Q: What does DFT (LDA) give for W replacing Mo (W(Mo)) (next to 6 Se) in ordered MoS0.5Se1.5 [P3m1, No. 156] (on 1 of 8 sublattice sites) (remark: doubtful: it includes the strain energy of another functional's geometry)?
A: The energy of substitution is 0.47 eV.

Task: estimate the PET-OMAD-S (machine-learned potential) result for C replacing P (C(P)) (next to 2 Ga and 2 In) in In4GaAlP6 [Pm, No. 6] (on 1 of 12 sublattice sites).
Answer: energy of substitution 3.07 eV

Q: What does PBE+D3(BJ) give for Sb substituting for Te in TaMoSe3Te [P3m1] (1 in 4)?
A: The energy of substitution is 0.48 eV.

Q: What does MACE-MPA-0+D3(BJ) (machine-learned potential) give for I replacing Br (I(Br)) in ordered CsCl0.75Br0.25 [Pmmm, No. 47] (on 1 of 4 sublattice sites)?
A: The energy of substitution is 0.58 eV.

Q: What does DFT-PBEsol give for P replacing Te (P(Te)) in Li3SbTe4 [P-43m, No. 215] (on 1 of 16 sublattice sites)?
A: The energy of substitution is 1.81 eV.

Task: estimate the PET-OMat-S (machine-learned potential) result for vanadium replacing Ta in TaWS4 [P-6m2, No. 187] (1-in-4 doping, with +1% equibiaxial strain parallel to (0001)) (remark: doubtful: it includes the strain energy of another functional's geometry).
Answer: energy of substitution 0.51 eV

Q: What does DFT (r2SCAN) give for Cd replacing Mg (Cd(Mg)) in SrMg2Sb2 [P-3m1, No. 164] (on 1 of 12 sublattice sites)?
A: The energy of substitution is 0.68 eV.

Q: What does DFT-PBEsol give for Au replacing Co (Au(Co)) in TaCo2 [Fd-3m, No. 227] (on 1 of 16 sublattice sites)?
A: The energy of substitution is 1.19 eV.

Task: estimate the LAK result for Bi replacing Sn (Bi(Sn)) in C15b Laves phase MgCu4Sn (on 1 of 4 sublattice sites) (remark: doubtful: it includes the strain energy of another functional's geometry).
Answer: energy of substitution 0.79 eV

Task: estimate the DFT-PBEsol result for H replacing O (H(O)) in quartz-type GeO2 (on 1 of 18 sublattice sites).
Answer: energy of substitution 3.97 eV

Task: estimate the SCAN result for Sn replacing Si (Sn(Si)) in CoSi2 [I4/mmm, No. 139] (1-in-16 doping, with -1.2% equibiaxial strain parallel to (001)) (remark: doubtful: it includes the strain energy of another functional's geometry).
Answer: energy of substitution 1.83 eV

Q: What does DFT-PBE give for P replacing S (P(S)) (site 2 of 5) in MgCd2Zn2S5 [R3m, No. 160] (on 1 of 20 sublattice sites)?
A: The energy of substitution is 3.10 eV.

Q: What does DFT (r2SCAN) give for Pb replacing In (Pb(In)) in Pt8In2As [P4/mmm, No. 123] (on 1 of 8 sublattice sites)?
A: The energy of substitution is 1.29 eV.

Q: What does DFT-PBE give for C replacing N (C(N)) (site 1 of 3) in HfZrNbN3 [C2, No. 5] (on 1 of 15 sublattice sites)?
A: The energy of substitution is 1.22 eV.

Q: What does PBE+D3 give for Sb replacing Se (Sb(Se)) in ordered SnS1.5Se0.5 [Ima2, No. 46] (on 1 of 4 sublattice sites) (remark: doubtful: it includes the strain energy of another functional's geometry)?
A: The energy of substitution is 1.38 eV.

Task: estimate the DFT (r2SCAN) result for As replacing C (As(C)) in 2H-SiC [P63mc, No. 186] (on 1 of 24 sublattice sites).
Answer: energy of substitution 4.91 eV

Task: estimate the DFT-PBE result for P replacing N (P(N)) in MoW2N3 [R32, No. 155] (on 1 of 12 sublattice sites).
Answer: energy of substitution 0.72 eV

Task: estimate the DFT-PBEsol result for O replacing N (O(N)) in willemite-II Si3N4 [I-43d, No. 220] (on 1 of 16 sublattice sites).
Answer: energy of substitution 0.78 eV

Task: estimate the DFT-PBE result for Sn substituting for Ga (4-fold site) in RbGa3 [F222] (1 in 18).
Answer: energy of substitution 0.32 eV

Task: estimate the DFT (LDA) result for O substituting for N (next to 6 Sc) in Sc2InN3 [P-3m1] (1 in 12) (remark: doubtful: it includes the strain energy of another functional's geometry).
Answer: energy of substitution -2.41 eV

Task: estimate the r²SCAN+D3(BJ) result for P substituting for Te (site 8 of 8) in WMo2SnTe8 [Pm] (1 in 16).
Answer: energy of substitution 0.38 eV

Task: estimate the DFT (r2SCAN) result for S replacing Sn (S(Sn)) in ordered Si0.5Sn0.5 [Pmma, No. 51] (on 1 of 16 sublattice sites).
Answer: energy of substitution -0.78 eV

Q: What does DFT (LDA) give for Sn substituting for Al (site 3 of 4) in Al4TeSeS2 [P3m1] (1 in 16)?
A: The energy of substitution is 1.79 eV.

Q: What does vdW-DF2 give for In replacing Pb (In(Pb)) (site 3 of 3) in Mg3Pb3S5Se [P3m1, No. 156] (on 1 of 12 sublattice sites) (remark: doubtful: it includes the strain energy of another functional's geometry)?
A: The energy of substitution is 0.66 eV.

Q: What does DFT (r2SCAN) give for O replacing N (O(N)) in TaN [P63/mmc, No. 194] (on 1 of 18 sublattice sites)?
A: The energy of substitution is -0.56 eV.

Task: estimate the revPBE result for In replacing Zn (In(Zn)) in CaZn2Sb2 [P-3m1, No. 164] (on 1 of 12 sublattice sites) (remark: doubtful: it includes the strain energy of another functional's geometry).
Answer: energy of substitution 0.65 eV

Task: estimate the DFT (LDA) result for Si replacing Ga (Si(Ga)) in InGaZnO4 [R3m, No. 160] (on 1 of 4 sublattice sites).
Answer: energy of substitution -1.09 eV

Q: What does SevenNet-l3i5 (machine-learned potential) give for In replacing Al (In(Al)) in rock salt AlN (on 1 of 27 sublattice sites)?
A: The energy of substitution is 5.32 eV.

Q: What does DFT-PBE give for O replacing N (O(N)) (site 3 of 4) in GeSi2N4 [R3m, No. 160] (on 1 of 16 sublattice sites)?
A: The energy of substitution is -0.48 eV.

Task: estimate the r²SCAN+D3(BJ) result for Sb replacing Se (Sb(Se)) (site 3 of 3) in ordered MoSe1.5Te0.5 [P3m1, No. 156] (1-in-12 doping, with -1.5% equibiaxial strain parallel to (0001)) (remark: doubtful: it includes the strain energy of another functional's geometry).
Answer: energy of substitution 2.08 eV

Q: What does DFT-PBE give for Nb replacing Ti (Nb(Ti)) in TiTaRe2 [Fm-3m, No. 225] (on 1 of 8 sublattice sites)?
A: The energy of substitution is 0.27 eV.

Q: What does DFT (r2SCAN) give for Sb substituting for Cd (site 3 of 4) in Cd6SSe5 [R3] (1 in 12)?
A: The energy of substitution is 3.05 eV.